{"formula": "TiGeO4", "sg": "Cmmm, No. 65", "case": "constrained to the ZrGeO4 lattice", "xc": "GGA-PBEsol", "average nearest-neighbour interatomic distance [Å]": 1.984, "average distance from the Ti site to its 6 nearest neighbors [Å]": 2.020}
{"formula": "SnMo3S8", "sg": "Pmm2, No. 25", "case": "(010) plane strained biaxially by +2.4%, remaining dimensions unchanged", "xc": "PBE+D3(BJ)", "average nearest-neighbour interatomic distance [Å]": 2.441, "minimum first-shell coordination distance d_min of Mo [Å]": 2.408, "longest Mo–neighbour distance in the first coordination sphere [Å]": 2.476}
{"formula": "Ga2AlAs3", "sg": "I-4m2", "case": "on the lattice of Ga2AlP3", "xc": "GGA-PBEsol", "average nearest-neighbour interatomic distance [Å]": 2.359, "average distance from the As site to its 4 nearest neighbors [Å]": 2.360}
{"formula": "ordered Sc2Se1.5Te1.5", "case": "2D sheet", "xc": "r²SCAN", "average nearest-neighbour interatomic distance [Å]": 2.768, "thickness d from the bottommost to the topmost atom [Å]": 6.703, "a-axis lattice constant [Å]": 3.992, "lattice parameter b [Å]": 6.903, "average distance from the Sc site to its 6 nearest neighbors [Å]": 2.827}
{"formula": "HfSn3O8", "sg": "C222", "case": "on the lattice of HfTi3O8", "xc": "GGA-PBEsol", "average nearest-neighbour interatomic distance [Å]": 1.952, "average distance from the Sn site to its 6 nearest neighbors [Å]": 1.983}
{"formula": "chromium germanium tritelluride", "case": "2D sheet, -2.4% in-plane biaxial strain", "xc": "GGA-PBEsol", "remark": "doubtful: the k-mesh, or the interpolation on it, may be too coarse", "average nearest-neighbour interatomic distance [Å]": 2.575, "minimum first-shell coordination distance d_min of Te [Å]": 2.589}
{"formula": "rubidium chloride", "sg": "Fm-3m, No. 225", "case": "constrained to the KCl lattice", "xc": "GGA-PBEsol", "average nearest-neighbour interatomic distance [Å]": 3.124, "average distance from the Rb site to its 6 nearest neighbors [Å]": 3.124}
{"formula": "ordered Cd0.5Zn0.5S", "sg": "Ima2, No. 46", "case": "(100) plane strained biaxially by -4.5%, remaining dimensions unchanged", "xc": "r²SCAN", "average nearest-neighbour interatomic distance [Å]": 2.318, "minimum first-shell coordination distance d_min of S [Å]": 2.253, "longest S–neighbour distance in the first coordination sphere [Å]": 2.467}
{"formula": "NbMo3C3Si", "sg": "Immm, No. 71", "case": "constrained to the Ta3NbC3Si lattice", "xc": "r²SCAN", "average nearest-neighbour interatomic distance [Å]": 2.248, "average distance from the Mo site to its 6 nearest neighbors [Å]": 2.328}
{"formula": "PbCdS2", "sg": "R3m", "case": "on the lattice of PbCdSe2", "xc": "LDA", "average nearest-neighbour interatomic distance [Å]": 2.650, "mean radius of the first coordination shell around the sulfur site [Å]": 2.677}
{"formula": "hexagonal close-packed zirconium", "case": "(10-10) plane strained biaxially by +3%, remaining dimensions unchanged", "xc": "GGA-PBE", "average nearest-neighbour interatomic distance [Å]": 3.247, "minimum first-shell coordination distance d_min of Zr [Å]": 3.247, "longest Zr–neighbour distance in the first coordination sphere [Å]": 3.319}
{"formula": "Al2FeLa3O9", "sg": "P4/mmm, No. 123", "case": "(001) plane strained biaxially by +2.4%, remaining dimensions unchanged", "xc": "GGA-PBEsol", "average nearest-neighbour interatomic distance [Å]": 2.069, "minimum first-shell coordination distance d_min of Al [Å]": 1.877, "longest Al–neighbour distance in the first coordination sphere [Å]": 1.932}
{"formula": "PdBa4O6", "sg": "R-3c, No. 167", "case": "(10-10) plane strained biaxially by +2.4%, remaining dimensions unchanged", "xc": "r²SCAN", "average nearest-neighbour interatomic distance [Å]": 2.331, "minimum first-shell coordination distance d_min of Ba [Å]": 2.652, "longest Ba–neighbour distance in the first coordination sphere [Å]": 3.031}
{"formula": "Zr2Hf2Se3S5", "case": "2D sheet, +1.5% in-plane biaxial strain", "xc": "GGA-PBE", "average nearest-neighbour interatomic distance [Å]": 2.599, "thickness d from the bottommost to the topmost atom [Å]": 3.211, "minimum first-shell coordination distance d_min of Hf [Å]": 2.558, "longest Hf–neighbour distance in the first coordination sphere [Å]": 2.707}
{"formula": "CuCo5", "sg": "P-3m1, No. 164", "case": "(0001) plane strained biaxially by +1.6%, remaining dimensions unchanged", "xc": "GGA-PBE", "average nearest-neighbour interatomic distance [Å]": 2.483, "minimum first-shell coordination distance d_min of Cu [Å]": 2.533, "longest Cu–neighbour distance in the first coordination sphere [Å]": 2.593}
{"formula": "CoRu5NbTa", "sg": "Immm, No. 71", "case": "+3% axial strain along [100] at fixed cross-section", "xc": "GGA-PBE", "average nearest-neighbour interatomic distance [Å]": 2.732, "minimum first-shell coordination distance d_min of Ta [Å]": 2.732, "longest Ta–neighbour distance in the first coordination sphere [Å]": 2.812}